First-principles data

formula, symmetry, case, functional, remark, result
(001)-oriented anatase TiO2 after surface hydroxylation (4.7 × 10¹⁴ terminal OH groups/cm²), -, "Si atom (in C6H19N2Si, which has no bond to the surface; bonded to 2 N and 2 C) of reacted SiMe2(NMe2)2 (turned into C6H19N2Si (with H from the slab, with no bond to the surface)), surface coverage 0.78 nm⁻²", PBEsol ΔSCF on r²SCAN+rVV10 geometries, not checked against measurements; the real surface's full reconstruction is left out; other products may be lower, core-level Si 2p3/2 binding-energy shift (relative to Si bonded to 2 N and 2 C in gaseous SiMe2(NMe2)2) 1.40 eV
"In-Ga-Zn oxide (amorphous, 1:3:6 metal atomic ratio)", -, "Ga atom (bonded to 4 O; 3.83 Å from the defect) at interstitial H (charge -1; as a hydroxyl; nearest metals Zn at 2.4 Å, Zn at 2.4 Å, In at 2.6 Å, Zn at 2.7 Å and Zn at 2.7 Å)", HSE06 on r²SCAN geometries, "such values missed their lab check; a learned potential made the glass; metals trap two of the electrons, and in HSE06 such forms are almost never as stable as charge +1", quadrupole coupling C_Q of ⁷¹Ga 18.9 MHz
Al adatom layer on Al-terminated RuAl(100), -, surface cell area 1.07 nm², rev-vdW-DF2, at best metastable in rev-vdW-DF2, work function (14.9 per nm²) 4.30 eV; mean Bader charge per adsorbate (14.9 per nm²) -0.01 e; work function (16.7 per nm²) 4.49 eV; mean Bader charge per adsorbate (16.7 per nm²) 0.06 e
3C-SiC, F-43m, "Na migration by the interstitial mechanism, path: the lowest for long-range travel, charge +1", DFT (PBEsol), not checked against measurements, migration barrier 1.86 eV; migration volume (positive if pressure raises the barrier) 1.0 Å³; slope of the migration barrier with tensile biaxial strain in the (001) plane -17 meV/%; slope of the migration barrier with tensile strain under uniaxial stress along [110] (minimum over orientations) -83 meV/%; slope of the migration barrier with tensile strain under uniaxial stress along [110] (maximum over orientations) 65 meV/%